{"compound": "bulk Janus 3R-MoSSe", "system": "2D sheet, 2-layer stack", "method": "PBE+D3(BJ)", "remark": "doubtful", "VBM depth below vacuum [eV]": 4.45}
{"compound": "HgMg3S2Te2", "space_group": "P3m1", "system": "(11-20) surface, 4.3 Å film", "method": "PBEsol", "VBM depth below vacuum [eV]": 5.89}
{"compound": "hexagonal-diamond Ge", "space_group": "P63/mmc", "system": "(0001) surface, 16.5 Å film, hydrogen-capped", "method": "rSCAN", "VBM depth below vacuum [eV]": 4.33}
{"compound": "Cd3ZnS2Se2", "space_group": "R3m", "system": "(11-20) surface, 4.1 Å film", "method": "PBE+D3", "VBM depth below vacuum [eV]": 5.94}
{"compound": "La2GeBr2", "space_group": "R-3m", "system": "sheet, 3 layers", "method": "PBE0@PBE", "VBM depth below vacuum [eV]": 5.15}
{"compound": "(11-20)-oriented Al4P3As surface", "space_group": "R3m", "system": "d_slab = 7.9 Å", "method": "PBE", "VBM depth below vacuum [eV]": 5.63}
{"compound": "PdSeO3 (palladium selenite)", "space_group": "P21/m", "system": "2D sheet, 2-layer stack", "method": "optB88-vdW", "VBM depth below vacuum [eV]": 5.30}
{"compound": "(11-20)-oriented SiGe surface", "space_group": "P-3m1", "system": "5.9 Å thick hydrogen-passivated film", "method": "PBEsol", "VBM depth below vacuum [eV]": 5.05}
{"compound": "(11-20)-oriented La3YO6 surface", "space_group": "P3m1", "system": "d_slab = 7.7 Å", "method": "PBE", "VBM depth below vacuum [eV]": 3.99}
{"compound": "(11-20)-oriented Ga2NAs surface", "space_group": "P3m1", "system": "d_slab = 9.0 Å", "method": "HSE06", "VBM depth below vacuum [eV]": 5.00}
{"compound": "TiSnS4", "space_group": "Imma", "system": "(110) surface, 10.0 Å film", "method": "HSE03", "VBM depth below vacuum [eV]": 6.64}
{"compound": "rock-salt SnTe", "space_group": "Fm-3m", "system": "(001) surface, 12.8 Å film", "method": "PBE", "VBM depth below vacuum [eV]": 4.09}
{"compound": "(100)-oriented Ga2Al3P2As3 surface", "space_group": "Imm2", "system": "d_slab = 6.0 Å", "method": "PBE", "VBM depth below vacuum [eV]": 5.35}
{"compound": "CuBiS2", "space_group": "Pnma", "system": "(100) surface, 15.4 Å film", "method": "PBEsol+D3", "VBM depth below vacuum [eV]": 4.53}
{"compound": "(11-20)-oriented Ge5Si surface", "space_group": "P3m1", "system": "6.1 Å thick hydrogen-passivated film", "method": "PBE", "VBM depth below vacuum [eV]": 4.67}
{"compound": "(010)-oriented SnSi2CGe2 surface", "space_group": "Cm", "system": "d_slab = 7.4 Å", "method": "LDA", "VBM depth below vacuum [eV]": 4.71}
{"compound": "stishovite (SiO2)", "space_group": "P42/mnm", "system": "(110) surface, 11.9 Å film", "method": "rVV10", "VBM depth below vacuum [eV]": 8.08, "measured": "SiO2 (amorphous): ionisation energy 9.4 eV"}
{"compound": "(100)-oriented Ga2PAs surface", "space_group": "Pmn21", "system": "d_slab = 5.9 Å", "method": "PBE", "VBM depth below vacuum [eV]": 5.47}
{"compound": "ZrHfO4", "space_group": "P21/m", "system": "(010) surface, 6.9 Å film", "method": "MS2", "VBM depth below vacuum [eV]": 6.98}
{"compound": "argutite (germanium dioxide)", "system": "(001)-oriented surface, d_slab = 5.8 Å", "method": "HSE06@PBE", "VBM depth below vacuum [eV]": 9.47}
{"compound": "(11-20)-oriented Zn2SSe surface", "space_group": "R3m", "system": "d_slab = 7.9 Å", "method": "r²SCAN", "VBM depth below vacuum [eV]": 6.19}
{"compound": "(11-20)-oriented Sn2GeSi surface", "space_group": "R3m", "system": "8.5 Å thick hydrogen-passivated film", "method": "r²SCAN", "VBM depth below vacuum [eV]": 4.65}
{"compound": "layered hexagonal AlN", "space_group": "P63/mmc", "system": "(0001) surface, 8.4 Å film", "method": "HSE06@PBE", "VBM depth below vacuum [eV]": 6.28, "measured": "AlN (P63mc): ionisation energy 9.5 eV (air-exposed epitaxial film, unchanged after sputter and anneal, synchrotron ARUPS)"}
{"compound": "CaCd2P2", "space_group": "P-3m1", "system": "(11-20) surface, 6.5 Å film", "method": "PBE+D3(BJ)", "VBM depth below vacuum [eV]": 4.46}